Calculated properties

We ran DFT-r2SCAN on Ag$_{2}$CuSn$_{2}$ [I4/mmm] and found that its density is 8.563 g/cc, its average nearest-neighbor distance ⟨d$_{NN}$⟩ is 2.827 Å, its lattice parameter a is 3.100 Å, its unit-cell parameter c is 20.85 Å and its mean distance d$_{avg}$ of the 13 nearest atoms from the Sn site is 3.347 Å.
We ran DFT-r2SCAN on MgAgAs-type ScAuSn and found that its density is 8.867 g/cc, its average nearest-neighbor distance ⟨d$_{NN}$⟩ is 2.799 Å, its lattice parameter a is 6.464 Å and its d$_{min}$(Au–any atom) is 2.799 Å. Measurements on ScAuSn (F-43m) find a = 6.422 Å (MgAgAs type, X-ray powder diffraction).
When MgCu$_{2}$HfSe$_{4}$ [I$\bar{4}$] is calculated with DFT-r2SCAN, the density is 5.638 g/cc, the average nearest-neighbor distance ⟨d$_{NN}$⟩ is 2.463 Å, the lattice parameter a is 5.724 Å, the unit-cell parameter c is 11.61 Å and the mean distance d$_{avg}$ of the 4 nearest atoms from the Hf site is 2.525 Å.
We ran DFT-PBEsol on CoCu$_{3}$ [Pmmn] (remark: not the ground state) and found that its density is 9.336 g/cc, its average nearest-neighbor distance ⟨d$_{NN}$⟩ is 2.483 Å, its lattice parameter a is 4.097 Å, its unit-cell parameter b is 5.047 Å, its unit-cell parameter c is 4.293 Å and its mean distance d$_{avg}$ of the 12 nearest atoms from the Cu site is 2.504 Å.
When In$_{5}$NAs$_{4}$ [I4/mmm] is calculated with DFT-r2SCAN, the density is 6.933 g/cc, the average nearest-neighbor distance ⟨d$_{NN}$⟩ is 2.568 Å, the lattice parameter a is 3.922 Å, the unit-cell parameter c is 27.64 Å and the mean distance d$_{avg}$ of the 6 nearest atoms from the N site is 2.583 Å.
We ran rev-vdW-DF2 on Pr$_{2}$GeBr$_{2}$ [P$\bar{3}$m1] and found that its density is 5.448 g/cc, its average nearest-neighbor distance ⟨d$_{NN}$⟩ is 3.010 Å, its lattice parameter a is 4.265 Å, its unit-cell parameter c is 9.950 Å and its mean distance d$_{avg}$ of the 6 nearest atoms from the Pr site is 3.012 Å.
When Sn$_{3}$Zn$_{3}$SeTe$_{5}$ [P2/m] is calculated with DFT-r2SCAN, the density is 6.531 g/cc, the average nearest-neighbor distance ⟨d$_{NN}$⟩ is 2.868 Å, the lattice parameter a is 7.308 Å, the unit-cell parameter b is 4.279 Å, the unit-cell parameter c is 10.32 Å and the lattice angle β of the conventional cell is 91.69 °.
When ScCoBC [Pmc2$_{1}$] is calculated with DFT-r2SCAN, the density is 4.771 g/cc, the average nearest-neighbor distance ⟨d$_{NN}$⟩ is 1.822 Å, the lattice parameter a is 3.346 Å, the unit-cell parameter b is 4.595 Å and the unit-cell parameter c is 17.21 Å.
We ran DFT-r2SCAN on Zr$_{4}$RhFe [I422] and found that its density is 7.462 g/cc, its average nearest-neighbor distance ⟨d$_{NN}$⟩ is 2.751 Å, its lattice parameter a is 6.361 Å, its unit-cell parameter c is 5.760 Å and its mean distance d$_{avg}$ of the 10 nearest atoms from the Fe site is 2.777 Å.
When ordered W$_{0.5}$Mo$_{0.5}$Co$_{3}$ [P$\bar{6}$m2] is calculated with DFT-r2SCAN, the density is 11.57 g/cc, the average nearest-neighbor distance ⟨d$_{NN}$⟩ is 2.482 Å, the lattice parameter a is 5.052 Å, the unit-cell parameter c is 4.114 Å and the mean distance d$_{avg}$ of the 12 nearest atoms from the W site is 2.534 Å.
When LuCuSn2 [P4/nmm] is calculated with DFT-r2SCAN, the density is 9.247 g/cc, the average nearest-neighbor distance ⟨d$_{NN}$⟩ is 2.848 Å, the lattice parameter a is 4.312 Å, the unit-cell parameter c is 9.195 Å and the mean distance d$_{avg}$ of the 12 nearest atoms from the Cu site is 2.914 Å.
When Mn3PdNi4 [I4/mmm] is calculated with DFT-PBEsol, the density is 9.372 g/cc, the average nearest-neighbor distance ⟨d$_{NN}$⟩ is 2.442 Å, the lattice parameter a is 3.533 Å, the unit-cell parameter c is 14.37 Å and the mean distance d$_{avg}$ of the 12 nearest atoms from the Pd site is 2.570 Å.
We ran DFT-r2SCAN on FeGa$_{12}$ [Im$\bar{3}$] and found that its density is 7.085 g/cc, its average nearest-neighbor distance ⟨d$_{NN}$⟩ is 2.683 Å, its lattice parameter a is 7.479 Å and its mean distance d$_{avg}$ of the 11 nearest atoms from the Ga site is 2.787 Å.
When CoAlCl$_{6}$ [C2/m] is calculated with r2SCAN+rVV10, the density is 2.967 g/cc, the average nearest-neighbor distance ⟨d$_{NN}$⟩ is 2.262 Å, the lattice parameter a is 11.59 Å, the unit-cell parameter b is 10.07 Å, the unit-cell parameter c is 5.817 Å and the lattice angle β of the conventional cell is 100.0 °.
When FeIr$_{2}$Ge [Fm$\bar{3}$m] is calculated with DFT-PBEsol, the density is 15.71 g/cc, the average nearest-neighbor distance ⟨d$_{NN}$⟩ is 2.601 Å, the lattice parameter a is 6.007 Å and the mean distance d$_{avg}$ of the 8 nearest atoms from the Ir site is 2.601 Å.
We ran DFT-PBEsol on WS3 [P-421m] and found that its density is 4.644 g/cc, its average nearest-neighbor distance ⟨d$_{NN}$⟩ is 2.228 Å, its lattice parameter a is 9.219 Å, its unit-cell parameter c is 4.713 Å and its mean radius of the first coordination shell around the sulfur site is 2.302 Å.
When ordered Ba$_{0.5}$Sr$_{0.25}$Ca$_{0.25}$Se$_{0.75}$S$_{0.25}$ [C2/m] (C2/m ordering, 42% unlike pairs) is calculated with DFT-HSE06, the density is 4.423 g/cc, the average nearest-neighbor distance ⟨d$_{NN}$⟩ is 3.090 Å, the lattice parameter a is 15.47 Å, the unit-cell parameter b is 8.917 Å, the unit-cell parameter c is 8.933 Å and the lattice angle β of the conventional cell is 125.1 °.
We ran DFT-r2SCAN on Sc$_{3}$SnC$_{2}$ [P6$_{3}$/mmc] and found that its density is 4.617 g/cc, its average nearest-neighbor distance ⟨d$_{NN}$⟩ is 2.429 Å, its lattice parameter a is 3.330 Å, its unit-cell parameter c is 20.79 Å and its mean distance d$_{avg}$ of the 6 nearest atoms from the C site is 2.312 Å.
When IrSn2 [Fm-3m] (+0.75% biaxial strain in the (110) plane) is calculated with DFT-r2SCAN, the density is 10.97 g/cc, the average nearest-neighbor distance ⟨d$_{NN}$⟩ is 2.757 Å, the shortest Ir nearest-neighbour distance is 2.757 Å, the d$_{max}$ from Ir to its first coordination shell is 2.772 Å and the strain along the (110) plane normal is -1.012 %.
We ran DFT-r2SCAN on ScTaZr$_{6}$ [P$\bar{6}$m2] and found that its density is 7.059 g/cc, its average nearest-neighbor distance ⟨d$_{NN}$⟩ is 3.139 Å, its lattice parameter a is 6.415 Å, its unit-cell parameter c is 5.103 Å and its mean distance d$_{avg}$ of the 12 nearest atoms from the Ta site is 3.166 Å.
We ran DFT-r2SCAN on Pb5Mg2Se2Te5 [R3m] and found that its density is 7.246 g/cc, its average nearest-neighbor distance ⟨d$_{NN}$⟩ is 3.081 Å, its lattice parameter a is 4.416 Å, its unit-cell parameter c is 76.56 Å and its mean distance d$_{avg}$ of the 6 nearest atoms from the Mg site is 2.988 Å.
We ran DFT-r2SCAN on Mo$_{12}$IrPt$_{3}$ [Fm$\bar{3}$] and found that its density is 12.92 g/cc, its average nearest-neighbor distance ⟨d$_{NN}$⟩ is 2.562 Å, its lattice parameter a is 9.972 Å and its mean distance d$_{avg}$ of the 12 nearest atoms from the Pt site is 2.789 Å.
When Bi$_{2}$S$_{3}$ [Pccn] is calculated with DFT-r2SCAN, the density is 5.840 g/cc, the average nearest-neighbor distance ⟨d$_{NN}$⟩ is 2.596 Å, the lattice parameter a is 5.615 Å, the unit-cell parameter b is 15.75 Å, the unit-cell parameter c is 6.612 Å and the mean radius of the first coordination shell around the sulfur site is 2.982 Å. Experimentally, Bi2S3 (bismuthinite, Pnma) has a density of 6.5 g/cm³ (natural mineral).
We ran DFT-PBEsol on La$_{6}$HfSc$_{2}$ [C2/m] (C2/m ordering, 67% unlike pairs) and found that its density is 6.871 g/cc, its average nearest-neighbor distance ⟨d$_{NN}$⟩ is 3.389 Å, its lattice parameter a is 11.56 Å, its unit-cell parameter b is 10.33 Å, its unit-cell parameter c is 9.856 Å and its lattice angle β of the conventional cell is 115.3 °.
We ran DFT-PBEsol on Zn$_{4}$O$_{3}$Te [I$\bar{4}$2m] and found that its density is 6.143 g/cc, its average nearest-neighbor distance ⟨d$_{NN}$⟩ is 2.076 Å, its lattice parameter a is 5.055 Å, its unit-cell parameter c is 9.247 Å and its mean distance d$_{avg}$ of the 4 nearest atoms from the Te site is 2.522 Å.
When K2RbP [P4/mmm, tetragonal] (P4/mmm-ordered, unlike-pair fraction 33%) is calculated with DFT-r2SCAN, the density is 1.641 g/cc and the average nearest-neighbor distance ⟨d$_{NN}$⟩ is 3.508 Å.
We ran DFT-r2SCAN on TiNb$_{3}$S$_{6}$Se$_{2}$ [R$\bar{3}$m] and found that its density is 4.572 g/cc, its average nearest-neighbor distance ⟨d$_{NN}$⟩ is 2.479 Å, its lattice parameter a is 7.025 Å, its unit-cell parameter c is 17.26 Å and its mean distance d$_{avg}$ of the 6 nearest atoms from the Nb site is 2.514 Å.
When Fe13Ge3 [Pm-3m] (-0.75% uniaxial strain along [110]) is calculated with DFT-r2SCAN, the density is 8.153 g/cc, the average nearest-neighbor distance ⟨d$_{NN}$⟩ is 2.477 Å, the shortest Fe nearest-neighbour distance is 2.455 Å, the d$_{max}$ from Fe to its first coordination shell is 2.543 Å and the mean lateral strain ε$_{lat}$ is 0.363 %.
When Cs$_{2}$RbRhO$_{6}$ [Fm$\bar{3}$m] (-1% biaxial strain parallel to (001)) is calculated with DFT-r2SCAN, the density is 4.848 g/cc, the average nearest-neighbor distance ⟨d$_{NN}$⟩ is 2.210 Å, the shortest Rb nearest-neighbour distance is 2.681 Å, the d$_{max}$ from Rb to its first coordination shell is 2.737 Å and the strain along the (001) plane normal is 0.376 %.
We ran DFT-PBEsol on ordered ZnTe$_{0.5}$S$_{0.25}$Se$_{0.25}$ [Cm] and found that its density is 5.375 g/cc, its average nearest-neighbor distance ⟨d$_{NN}$⟩ is 2.438 Å, its lattice parameter a is 15.16 Å, its unit-cell parameter b is 4.096 Å, its unit-cell parameter c is 7.055 Å and its lattice angle β of the conventional cell is 117.7 °.
When Fe$_{3}$Ru$_{5}$ [P2/m] is calculated with DFT-PBEsol, the density is 11.31 g/cc, the average nearest-neighbor distance ⟨d$_{NN}$⟩ is 2.555 Å, the lattice parameter a is 5.171 Å, the unit-cell parameter b is 3.690 Å, the unit-cell parameter c is 5.177 Å and the lattice angle β of the conventional cell is 91.00 °.
We ran DFT-HSE06 on Pb$_{3}$Nb$_{2}$O$_{8}$ [R$\bar{3}$m] and found that its density is 7.324 g/cc, its average nearest-neighbor distance ⟨d$_{NN}$⟩ is 1.983 Å, its lattice parameter a is 6.058 Å, its unit-cell parameter c is 20.02 Å and its mean radius of the first coordination shell around the lead site is 2.540 Å.